First-principles data

At the DFT-PBE level, a sheet of BiSBr (remark: doubtful: the k-points may have missed a band edge, or a crossing of bands) shows an ionization energy of 6.70 eV. At the DFT-PBEsol level, a two-dimensional crystal of VReS4 (+2% biaxial strain in its plane) shows an ionization energy of 5.65 eV. According to HSE06@PBE, a two-dimensional crystal of Sb2Te3 (+1.6% uniaxial strain along a shortest lattice vector) has an ionization energy of 5.23 eV. At the HSE06@PBE level, a two-dimensional crystal of ZrSn2S6 (-0.5% biaxial strain in its plane) shows an ionization energy of 7.22 eV. According to r2SCAN+D3(BJ), a sheet of GaSe has an ionization energy of 6.08 eV. According to r2SCAN+rVV10, a two-dimensional crystal of Sn2GeMgO4 (+1.6% uniaxial strain along a shortest lattice vector, other dimensions held) (remark: doubtful) has an ionization energy of 4.83 eV. At the hybrid DFT (HSE06) level, a two-dimensional crystal of ScSb3Te6 (remark: doubtful) shows an ionization energy of 5.53 eV. At the DFT-PBE level, a sheet of MoSSe (remark: doubtful) shows an ionization energy of 6.03 eV. According to HSE06@PBE, a two-dimensional crystal of Zr3Cl4F2 (-1.5% uniaxial strain in its plane, at right angles to a shortest lattice vector) has an ionization energy of 4.14 eV. According to DFT-PBEsol, a sheet of BiSbS3 has an ionization energy of 6.07 eV. According to HSE06@PBE, a two-dimensional crystal of In2GaSb3S9 (remark: doubtful) has an ionization energy of 5.93 eV. At the DFT-PBEsol level, a two-dimensional crystal of PtSe2 shows an ionization energy of 5.72 eV. At the hybrid DFT (HSE06) level, a two-dimensional crystal of CuBr (on the lattice of CuI) shows an ionization energy of 6.37 eV. At the DFT-PBEsol level, a two-dimensional crystal of InGaSe2 (remark: doubtful) shows an ionization energy of 5.83 eV. At the DFT (r2SCAN) level, a two-dimensional crystal of Hf2PtSnS8 shows an ionization energy of 6.57 eV. At the DFT-PBEsol level, a two-dimensional crystal of Ge2Sc2S5 shows an ionization energy of 5.94 eV.